Calculated properties

crystal	case	functional	remark	0/-1 transition energy with respect to the valence-band top of monoclinic HfO2 [eV]
Al on Hf's site near the interface of monoclinic HfO2(001) on amorphous SiO2	0.6 Å into the monoclinic HfO2 layer from interface 2, 7-fold coordinated by O	TASK	one site in one model; the same calculation in HSE06 missed its lab check	0.27